LAK on r2SCAN geometries gives an O atom (bonded to 2 In and 1 Zn; 2.41 Å from the defect) at an O vacancy holding two H (charge +2; as one H on metal and a hydroxyl; the missing O was bonded to 2 In and 1 Ga; nearest metals Ga at 1.7 Å, In at 2.0 Å, In at 2.3 Å, In at 3.6 Å and Zn at 4.6 Å) in a-InGaZnO₄ (low density, 4.75 g/cc) (remark: such values missed their lab check; a learned potential made the glass) a ¹⁷O quadrupole coupling constant (C_Q) of 6.36 MHz.